DFT results

With DFT (r2SCAN), we obtain for an In atom (neighbours O at 2.10, 2.12, 2.15, 2.17 and 2.25 Å; H at 2.30 Å; nearest metal Zn at 3.07 Å; 2.28 Å from the defect) at an O vacancy holding one H (charge 0; as H on metal; the missing O was bonded to 2 In, 1 Ga and 1 Zn; nearest metals Ga at 1.8 Å, Zn at 2.0 Å, In at 2.3 Å, In at 3.6 Å and In at 3.7 Å) in amorphous InGaZnO4 (cooled at 270 K/ps) (remark: a learned potential made the glass; this form is never the stable one in HSE06) a s-orbital spin population in the atom's PAW sphere of 0.003 electrons, a p spin population ρ_p inside the atom's PAW sphere of 0.001 electrons and a d contribution to the atomic spin moment inside the PAW sphere of 0.000 electrons. Calculations on the reaction Sn-O + NH3 → Sn-NH2 + H-O of one molecule with one Sn-O bond in amorphous ZnSnO3 (at one 2.06 Å bond picked as typical, with the attacked Sn bonded to 6 O, and the leaving O to 2 Zn and 2 Sn at angles of 91°, 98° and 104° to the bond) with r²SCAN on r²SCAN+rVV10 geometries (remark: barely checked against measurements; a learned potential made the glass; other bonds change too; probably about 0.2 eV too low, to judge by coupled cluster on molecules; the search is unsure in glasses with a metal; the attacked bond doesn't fully break; includes a lasting rearrangement of the glass) yield a saddle-point energy (isolated molecule + pristine glass taken as zero) of 2.39 eV. With DFT (r2SCAN), we obtain for a P interstitial defect in titanium aluminum carbide Ti2AlC (P63/mmc, no. 194) (energetically preferred site, P with 3 Al and 6 Ti neighbors) a shortest phosphorus-aluminum distance of 2.33 Å, a shortest phosphorus-titanium distance of 2.80 Å and a shortest distance from P to any Al site of the undistorted host lattice of 1.76 Å. Calculations on the reaction Co(iPr-amd)2* → Co(CH3CH(CH3)NC(CH2)NCH(CH3)CH3)(iPr-amd)* + H* on Si-terminated CoSi2(111) precovered with 4.0 CH3 per nm² (1.49 nm² cell, iPr-amd: N,N'-diisopropylacetamidinate) with RPBE//rev-vdW-DF2 (remark: the clean surface was searched harder than the layer; may be bound too weakly, as this method favours another spin; it binds differently on the clean surface) yield a transition-state destabilization relative to the clean surface, both energies referenced to the gas (positive = less stable) of 0.96 eV. Calculations on Pd migration by the interstitial mechanism in anatase TiO2 (I41/amd) (path: the lowest for long-range travel, charge +2) with hybrid DFT (HSE06) (remark: not checked against measurements) yield a migration energy ΔE_m of 1.46 eV, a ΔV_m (> 0 if the migration barrier rises under compression) of 3.4 Å3, a ∂E_m/∂ε_biax in the (001) plane, tensile strain positive of 8 meV/%, a lower limit over orientations of the slope of hopping barrier versus tensile strain, uniaxial loading along [100] of -79 meV/% and a max. dE_m/dε over orientations (uniaxial stress ∥ [100], tensile ε > 0) of 85 meV/%. Calculations on the reaction GeH3SiH3(g) + H* → GeH3* + SiH4(g) (exchange with a surface group; the molecule's Ge atom gives one of its own H atoms to the leaving group, and takes the surface's) at a surface Si atom on H:Si(001)-2×1 (computational cell spanning 2.36 nm^2) with transition-state theory on r²SCAN+rVV10 (remark: not checked against measurements) yield a log10 of the first-order rate constant in s⁻¹ for barrier crossing from the adsorbed state at 800 °C of 6.0. With harmonic transition-state theory on r²SCAN+rVV10//rev-vdW-DF2, we obtain for the reaction MoCp2Cl2* → MoCp2Cl* + Cl* on Mo(110) precovered with 11.4 O per nm² (periodic surface cell of 1.75 square nanometres) (remark: the same calculation in rev-vdW-DF2 missed its lab check on clean surfaces' barriers; the layer has a lower arrangement that the search missed; the barrier may be far too high, as the path may not begin at the reactant's lowest pose; the layer rearranges into a higher form than its reference, and a lower one may exist; any barrier to entering the layer is left out; no saddle was found on the path; may be too fast, as any rise to the separated fragments isn't counted) a log10 of the reactive uptake coefficient at 300 °C, excluding site blocking by the layer of 0.0. Calculations on an In atom (bonded to 5 O; 2.83 Å from the defect) at interstitial H (charge +1; as a hydroxyl; nearest metals Zn at 2.5 Å, Zn at 2.6 Å, In at 2.8 Å, In at 2.8 Å and In at 3.2 Å) in amorphous phase of In-Ga-Zn-O with 2:1:2 cation stoichiometry with DFT (r2SCAN) (remark: not checked against measurements; a learned potential made the glass; includes a lasting rearrangement of the glass; without the cell's charged background, about 0.2 eV higher per unit of positive charge; with the core hole its sign may differ) yield an initial-state In 1s core-level binding energy shift relative to the In average in the defect-free film of 0.07 eV and an In 1s binding energy shift without final-state effects, relative to the same atom in the absence of the defect of 0.41 eV. With DFT (r2SCAN), we obtain for a suspended (100)-oriented film, 0.84 nm in thickness, of intermetallic Cu3Al (Pmmn, no. 59) (with a the shorter of a and b, 4 atomic layers, 300 K, current flowing along [010]) (remark: not checked against measurements) a G_ball/W of 9.53 G₀/nm, a G_ballistic/A of 0.881 ×10¹⁵ S/m², a ratio of ballistic conductance per cross-sectional area to that of the bulk of 0.935 and a σ/σ_bulk (same constant τ) of 0.880. Calculations on N on O's site in a stack of amorphous HfO2 and amorphous SiO2 between TiN(001) electrodes with 1.7 more O per nm² (9.2 Å from the electrode's outer plane at interface 2 (with the amorphous SiO2) and 1.6 Å from the boundary between the oxides, in the amorphous SiO2, at a site bonded to 2 Si, 8.6×10¹³ per cm²) with LAK (remark: one site in one model) yield a charge state at the electrode Fermi level of -1 e, a Bader electrons gained by the electrode from the defect of -0.45 and a Bader charge on N of -2.30 e. Calculations on Pd impurity in tantalum carbide Ta2C (P-3m1, no. 164) (chemical potentials bounded by the elemental phases or spontaneous vacancy formation, competing compounds not considered) with PBEsol on r²SCAN geometries (remark: the same calculation in r2SCAN missed its lab check) yield a Q (V_Ta mechanism, equilibrium, Ta-rich, from the most stable site) of 7.87 eV and an equilibrium E_a for Ta-vacancy-assisted diffusion from the ground-state site, C-rich of 6.87 eV. Calculations on a substitutional Sn impurity at the La site in A-La2O3 (net spin moment: 1 μB for charge -2, 0 μB for charge -3) with DFT (r2SCAN) (remark: one charge is never the lowest (negative U); the same atoms are lower as another defect) yield a mass-weighted lattice relaxation ΔQ between the -2 and -3 charge states of 4.08 amu^½ Å and a maximum atomic displacement between charge states -2 and -3 of 0.25 Å. With hybrid DFT (HSE06), we obtain for an Al vacancy in theta-Al2O3 (C2/m, no. 12) (at the Al site with 4 O neighbors (average distance 1.77 Å), spin moment 2 μB in the +1 charge state and 3 μB in the 0 charge state) (remark: the spin is unsure; the carrier changes its orbital on the way; one vibration describes it poorly; from an extrapolated curve; such barriers missed their lab check, and real ones can be far lower) a ΔE_b for electron capture, q = +1 (classical, from potential energy curves along the configuration coordinate) of 0.06 eV and a classical thermal barrier for hole capture from the 1D configuration-coordinate model, starting charge state 0 of 1.88 eV. Calculations on a substitutional Ni impurity at the Sn site in rutile SnO2 (charge -2, spin 1, about D2h symmetry, nucleus: Ni with 6 O at 2.08 to 2.09 Å, part of the defect and with the most spin) with hybrid DFT (HSE06) (remark: not checked against measurements) yield a nuclear quadrupole coupling constant e²qQ/h of ⁶¹Ni of -3.95 MHz and an electric field gradient asymmetry parameter of 0.80. With DFT (r2SCAN), we obtain for antisite O on the N sublattice in sinoite (Si2N2O) (net spin moment: 0 μB for charge -1, 1 μB for charge -2, metastable defect configuration for charge -1) (remark: one charge is never the lowest (negative U); this method missed its lab check) a (-/2-) defect level above the top of the valence band of 5.21 eV and a (-/2-) defect level below the bottom of the conduction band of 0.42 eV. Calculations on Pd on C's site in Ti2CN (I41/amd) (an ordered alloy) with PBEsol on r²SCAN geometries (remark: not checked against measurements) yield a dissolution energy of Pd with bulk Pd and diamond as reference states of 4.61 eV.